We ran HSE06@PBE on a two-dimensional structure of GaInS2 in R3m, No. 160 (2 layers) (remark: doubtful) and found that its ionisation energy is 6.79 eV.
We ran rSCAN on lithium metaborate(110) in I-42d, No. 122 (4.5 Å film) (remark: doubtful: it includes the strain energy of another functional's geometry) and found that its surface energy per unit area is 0.87 J/m^2.
We ran PBEsol on a film with its surfaces parallel to the (100) planes of tin antimonide (about 15 Å thick, with Si for the outermost Sn) and found that its mean nearest-neighbor separation is 2.910 angstrom, its vertical distance between the top and bottom atoms is 11.89 angstrom and its distance from a substituted site to the nearest host atom in the film is 2.761 angstrom.
When the neutral Zr vacancy (site 2 of 3) in Zr4CN3 in P4/mmm, No. 123 (under +2.4% of biaxial strain in the (001) plane, 32-atom cell, from the pure elements) is calculated with LDA (remark: doubtful), the formation energy E_f is 5.49 eV.